First-principles data

compound & case & functional & remark & result \\
\hline
gas-phase protolysis Co(EtCp)2 + HI → Co(EtCp)I + EtCpH & EtCpH: 1-ethylcyclopentadiene & ωB97X-D3(BJ) & - & Co-C distance (reacting bond in the first reactant) 2.08 Å; Co-C Mayer bond order (reacting bond in the first reactant) 2.16; Hirshfeld charge on the Co in the first reactant 0.11 e; H-I distance (reacting bond in the second reactant) 1.61 Å; H-I Mayer bond order (reacting bond in the second reactant) 0.99 \\
the transition state of the gas-phase reaction CoCp(CO)2 + Si(OH)(OSiH3)3 → Co(OH)(CO)2 + Si(OSiH3)3(cyclo[CHCHCHCHCH]) & singlet path; second reactant: a molecular model of a lone silanol; surface modeled: silica & ωB97X-D3(BJ) & another of the model's groups binds in the highest saddle, which may lie too low & Co-C distance (breaking bond) 2.05 Å; Co-C Mayer bond order (breaking bond) 0.57; Si-O distance (breaking bond) 1.80 Å; Si-O Mayer bond order (breaking bond) 0.86; Co-O distance (forming bond) 1.91 Å; Co-O Mayer bond order (forming bond) 0.48 \\
exit-channel complex of the gas-phase protolysis Co(CH$_2$CHCH$_2$)(CO)$_3$ + CH$_3$CH(CH$_3$)OH ⟶ Co(CH$_3$CH(CH$_3$)O)(CO)$_3$ + CH$_3$CHCH$_2$ & multiplicity = 1 & ωB97X-V & - & Co-C distance (bond that the reaction breaks) 2.12 Å; Co-C Mayer bond order (bond that the reaction breaks) 1.09; H-O distance (bond that the reaction breaks) 2.35 Å; H-O Mayer bond order (bond that the reaction breaks) 0.00; Co-O distance (bond that the reaction forms) 1.90 Å; Co-O Mayer bond order (bond that the reaction forms) 0.72 \\